With DD-r2SCANH, we obtain for PdBaO3 (P6_3/mmc, hexagonal) a calculated smallest direct gap of 3.816 eV.
Calculations on AlKGeO4 (I-4, tetragonal) with DFT-LDA yield a calculated smallest direct gap of 4.166 eV.
Calculations on CdSr2O3 (Imm2, orthorhombic) (+2.4% biaxial strain in the (001) plane) with DSH yield a calculated smallest direct gap of 4.085 eV.
With r2SCAN50, we obtain for SnSr2I6 (C2/m, monoclinic) (-1.5% biaxial strain in the (001) plane) a calculated smallest direct gap of 5.361 eV.
With DFT (PBEsol), we obtain for half-Heusler PtTiGe (F-43m, cubic) (at 10 GPa) a calculated smallest direct gap of 1.915 eV.
Calculations on Ga2Ba3O6 (I4/mmm, tetragonal) with GW (G₀W₀@HSE06) yield a calculated smallest direct gap of 3.322 eV.
With r2SCAN meta-GGA, we obtain for strontium dioxide (SrO2) (Cmcm, orthorhombic) a calculated smallest direct gap of 3.286 eV.
Calculations on 4H-stannic sulfide (P6_3mc, hexagonal) (-2.4% uniaxial strain along [11-20]) with HSE06+D3(BJ) yield a calculated smallest direct gap of 2.409 eV. In the lab, unstrained SnS2 (CdI2 type (C6), P-3m1) shows a smallest direct gap of 2.88 eV (direct transition, optical absorption).
With HSE06 hybrid DFT, we obtain for AlBN2 (Pm, monoclinic) a calculated smallest direct gap of 4.489 eV.
With r2SCAN+rVV10, we obtain for HfSn2O4 (P4_2/mbc, tetragonal) a calculated smallest direct gap of 2.089 eV.
Calculations on Bi2S3 (P-421c) with HSE06 hybrid DFT yield a calculated smallest direct gap of 2.000 eV. Experimentally, Bi2S3 (Pnma) has a smallest direct gap of 1.7 eV (electrodeposited film).
With r2SCAN meta-GGA, we obtain for Ga3NP2 (I-4m2, tetragonal) (-2% uniaxial strain along [001]) a calculated smallest direct gap of 0.748 eV.
Calculations on SnMgCl6 (R-3, rhombohedral) with HSE06 hybrid DFT yield a calculated smallest direct gap of 3.650 eV.
With MS2, we obtain for LiBaScSb2 (I-4m2) a calculated smallest direct gap of 0.769 eV.
With TM, we obtain for gallium sesquioxide (Ga2O3) (R3m, rhombohedral) (on the lattice of Al2O3) a calculated smallest direct gap of 3.189 eV. Measurements on unstrained Ga2O3 (β, C2/m) find a smallest direct gap of 4.9 eV (ARPES).
Calculations on Be3HgS2Se2 (Pmm2, orthorhombic) (+1.6% biaxial strain in the (001) plane, other dimensions held) with HISS yield a calculated smallest direct gap of 2.771 eV.
Calculations on InSc6N7 (I4/mmm, tetragonal) with HSE06 hybrid DFT yield a calculated smallest direct gap of 1.094 eV.
With DD-RSH-CAM, we obtain for Al6P5As (C222, orthorhombic) (at 3 GPa) a calculated smallest direct gap of 2.244 eV.
Calculations on HfTlS2Cl (P2_1/m, monoclinic) with r2SCAN meta-GGA yield a calculated smallest direct gap of 1.747 eV.
With MN12-SX, we obtain for beta-tellurium(VI) oxide (+2.4% biaxial strain in the (0001) plane) a calculated smallest direct gap of 3.084 eV.
With PBEsol0+SOC, we obtain for Sn2HgMgAs3P (P1, triclinic) (+1.5% biaxial strain in the (001) plane) a calculated smallest direct gap of 1.172 eV, an E(ε) − E(0) of 2.905 meV/atom and a mean biaxial stress (tension positive) of 1.154 GPa.
With CAM-B3LYP, we obtain for Ga2AlRb3O6 (C2/m, monoclinic) a calculated smallest direct gap of 8.301 eV.
Calculations on SnHf2S3Se3 (P3m1, trigonal) (+3% biaxial strain in the (0001) plane) with vdW-DF-C09 yield a calculated smallest direct gap of 1.039 eV.
Calculations on SnPb4S3Se2 (Imm2, orthorhombic) (-1% biaxial strain in the (100) plane) with GW (G₀W₀@HSE06) yield a calculated smallest direct gap of 0.378 eV.